Simulation summary

alpha-aluminum(III) oxide, nearest-neighbor V(Al)–Cl(O) pair, charge -1, spin 1/2, about C1 symmetry, nucleus: Al with 6 O at 1.85 to 1.97 Å, 4.0 Å from the atom with the most spin by HSE06 (remark: the isotropic part lacks core polarization) -> ²⁷Al principal hyperfine constant Aii (smallest in magnitude) 2.52 MHz, intermediate-magnitude principal value of the ²⁷Al hyperfine tensor 2.62 MHz, largest-magnitude principal value of the ²⁷Al hyperfine tensor 7.32 MHz
wurtzite AlN (P63mc), C on N's site next to a vacancy of Al, charge -1, spin 1/2, about Cs symmetry, nucleus: Al with 4 N at 1.80 to 1.91 Å, 3.79 Å from the atom with the most spin, mean of 2 alike by HSE06 (remark: this charge is never the stable one; the isotropic part lacks core polarization) -> ²⁷Al principal hyperfine constant Aii (smallest in magnitude) -2.34 MHz, intermediate-magnitude principal value of the ²⁷Al hyperfine tensor -3.12 MHz, largest-magnitude principal value of the ²⁷Al hyperfine tensor -3.34 MHz